Computed values

When ScV₂N₂ in Immm, orthorhombic is calculated with DFT-PBEsol (remark: without LO-TO splitting), the highest Γ-point phonon frequency is 675 1/cm.